compound & space group & case & functional & remark & result \\
\hline
AlGaPd & I4mm & (100)-oriented surface, 8.3 Å thick film & HSE06 & - & computed band gap 0.00 eV \\
In$_{2}$MnGeO$_{6}$ & R3 & substitutional antimony impurity at the manganese site, site fraction 1/4 & HSE06 & doubtful: the moment doesn't fit the electron count, so bands are partly filled on this k-mesh & computed widest gap near the Fermi level 2.063 eV; computed gap between filled and empty levels 0.000 eV; net spin moment of the cell 15 μB; largest spin moment on one atom 4.575 μB \\
InZr$_{4}$N$_{3}$ & P6$_{3}$/mmc & substitutional carbon impurity at the nitrogen site (site 2 of 2), site fraction 1/18 & TM & - & density of states within about 0.4 eV of the Fermi level 0.276 states/eV per atom \\
Zn4Se3Te & Pmm2 & Br substituting for Te, 1 in 4 & r2SCAN+D3(BJ) & - & substitution energy 0.56 eV \\
CdPb$_{3}$S$_{2}$Se$_{2}$ & R$\bar{3}$m & (11$\bar{2}$0)-oriented surface, 8.3 Å thick film & PBEsol & - & electron affinity 3.55 eV \\
SbSe$_{2}$ & C2/m & ultrathin sheet, 1 ML & r2SCAN+D3(BJ) & - & electron affinity 3.89 eV \\
TaCo2Al & Fm-3m & Sb substituting for Co, 1 in 16 & HSE06 & - & substitution energy 3.14 eV \\
HgMgS$_{2}$ & Cm & (010)-oriented surface, 3.8 Å thick film & HISS & - & electron affinity 3.39 eV \\